Simulation summary

With transition-state theory on rev-vdW-DF2//r²SCAN+rVV10, we obtain for the etch step (*Si)3SiH + H2O(g) → (*Si)2SiH(OH) + *SiH (H2O breaking the Si-Si back bond) on Si(111), with one H on each top Si atom (1.15 nm² cell) (remark: r2SCAN+rVV10 missed its lab check on barriers) a log10 of the rate per vacant site in s⁻¹ for barrier crossing from the gas phase, 1 Torr and 25 °C of -24.1, a log10 of the rate per vacant site in s⁻¹ for barrier crossing from the gas phase, 1 Torr and 250 °C of -12.7 and a log10 of the rate per vacant site in s⁻¹ for barrier crossing from the gas phase, 1 Torr and 600 °C of -6.5.
Calculations on the etch step (*O)SiF3 + HF(g) → *OH + SiF4(g) (HF breaking the last Si-O back bond; once the site has reacted with 1 HF) on a-SiO2 with F at an areal density of 4.1 × 10¹⁴ cm⁻² (initial d(Si-F) = 1.56, 1.57, 1.57 Å and d(Si-O) = 1.61 Å at the reacting Si, 1.61 Å bond broken, cell area 1.45 nm²) with transition-state theory on HSE06-D3(BJ)//r²SCAN+rVV10 with a ωB97M-V cluster correction (remark: r2SCAN+rVV10 missed its lab check on barriers; one patch of a glass that a learned potential made; one site of one small amorphous model; the surface is metastable, as it has a lower form) yield a base-10 logarithm of the reaction rate in s⁻¹ per unoccupied site, starting from the gaseous reactant at 1 Torr and 25 °C of -12.2, a base-10 logarithm of the reaction rate in s⁻¹ per unoccupied site, starting from the gaseous reactant at 1 Torr and 250 °C of -5.9, a base-10 logarithm of the reaction rate in s⁻¹ per unoccupied site, starting from the gaseous reactant at 1 Torr and 600 °C of -2.5, a log10 of the elementary-step rate constant in s⁻¹ from the adsorbed state at T = 25 °C of -6.3 and a log10 of the elementary-step rate constant in s⁻¹ from the adsorbed state at T = 250 °C of 1.3.
Calculations on the reaction PH3(g) → PH2* + H* (dissociative adsorption) at the two atoms of one dimer (bare Si and bare Si) on Si0.5Ge0.5 (001) 2x1, clean, fully strained to Si, in-plane strain −2.0% (slab model with a 2.36 nm² lateral cell) with transition-state theory on rev-vdW-DF2//r²SCAN+rVV10 (remark: r2SCAN+rVV10 missed its lab check on barriers; one random arrangement of the alloy) yield a log₁₀ of the rate of crossing the barrier from the gas, per free site, in s⁻¹, at p = 1 Torr and T = 400 °C of 4.2, a log₁₀ of the rate of crossing the barrier from the gas, per free site, in s⁻¹, at p = 1 Torr and T = 600 °C of 3.8, a log₁₀ of the rate of crossing the barrier from the gas, per free site, in s⁻¹, at p = 1 Torr and T = 800 °C of 3.6, a log₁₀ of the rate of crossing the barrier from the gas, per free site, in s⁻¹, at p = 1 Torr and T = 1000 °C of 3.5, a log10 k_ads→TS (k in s⁻¹) at 400 °C of 6.5 and a log10 k_ads→TS (k in s⁻¹) at 600 °C of 7.9.